Computed values

Calculations on Al₅GaN₆ (P31m) (uniaxially strained by -4.5% along [0001]) with HSE06@PBE yield a calculated VBM–CBM gap of 5.03 eV.
Calculations on Ga6PAs2Sb3 (Pm) with HSE (remark: doubtful: the step to a band edge, which was taken from another method's bands, may not hold here) yield a calculated VBM–CBM gap of 0.22 eV.
Calculations on SnSi₅Ge₆ (Pmm2) with HSE (remark: doubtful: the step to a band edge, which was taken from another method's bands, may not hold here) yield a calculated VBM–CBM gap of 0.82 eV.
Calculations on YScAlN₃ (I4mm) with GGA-PBE yield a calculated VBM–CBM gap of 0.37 eV.
With PBEsol+D3, we obtain for ordered Cd₀.₇₅Zn₀.₂₅S₀.₇₅Se₀.₂₅ (R3m) a calculated VBM–CBM gap of 1.26 eV.
With HSE06@PBE, we obtain for ordered Cs₀.₅Li₀.₅Ta₀.₅Nb₀.₅O₃ (R3m) a calculated VBM–CBM gap of 4.41 eV.
Calculations on ordered InSe₀.₅S₀.₅ (P6̄m2) with r²SCAN yield a calculated VBM–CBM gap of 0.84 eV.
Calculations on cubic perovskite lanthanum aluminate ((111)-plane biaxial strain: +2%, cell clamped out of plane) with RPBE+D3 yield a calculated VBM–CBM gap of 3.44 eV. Measurements on unstrained LaAlO3 (amorphous) find a band gap of 5.6 eV.
With HSE, we obtain for Sc₃Zn₂CdGa₃O₁₂ (Cm) a calculated VBM–CBM gap of 3.94 eV.
With GGA-PBE, we obtain for H₂InTiO₄ (Pm) a calculated VBM–CBM gap of 0.00 eV.
Calculations on PbGe₂Te₃ (P3̄m1) ((0001) in-plane biaxial strain of -0.5%) with GGA-PBE yield a calculated VBM–CBM gap of 0.40 eV.
Calculations on Ge₂N₂O (Cmc2₁) ((010) in-plane biaxial strain of -2%) with rSCAN yield a calculated VBM–CBM gap of 3.18 eV.